LDA gives Al<sub>3</sub>V<sub>3</sub>N<sub>8</sub> (P-6) (remark: doubtful) a density of states within about 0.4 eV of the Fermi level of 0.160 states/eV per atom.

PBE predicts that TiNiCuCd (P4mm) has a calculated band gap of 0.00 eV.

PET-MAD-S 1.6 (machine-learned potential) predicts that tungsten diphosphide (C2/m) (under uniaxial strain of +3% in the [010] direction) has an energy relative to the unstrained cell of 8.649 meV/atom and a uniaxial stress, positive in tension of 5.829 GPa.

HSE03 predicts that VCuI<sub>2</sub>F (P2/m) has a largest spin moment on one atom of 2.111 μB.